Computed values

[r2SCAN+rVV10] clean (110) surface of InP, surface In atom (bonded to 3 P, and to 2 F of the adsorbate; 2.4 Å below the adsorbate-free surface's top heavy atom) beside reacted ClF3 (split into Cl (on In and P), 2 × F (on In) and F (on P)), coverage 0.68 × 10¹⁴ cm⁻² (remark: other products may be lower): smallest bond length d(In–P) = 2.54 Å, longest In-P bond distance = 2.57 Å, minimum In–F bond distance to the adsorbed species = 2.15 Å, longest In–F bond length to the adsorbate = 2.20 Å